DFT results

G₀W₀@r2SCAN (with r2SCAN's spin-orbit coupling added) gives NH<sub>4</sub>AlGeO<sub>4</sub> (space group Pna2<sub>1</sub>) a computed lowest direct G₀W₀ quasiparticle gap including SOC of 7.40 eV. G₀W₀@r2SCAN (with r2SCAN's spin-orbit coupling added) gives NbHfONS<sub>2</sub> (space group P2<sub>1</sub>) a computed lowest direct G₀W₀ quasiparticle gap including SOC of 2.59 eV and a computed minimum direct gap minus fundamental gap from G0W0 with spin-orbit coupling of 0.18 eV.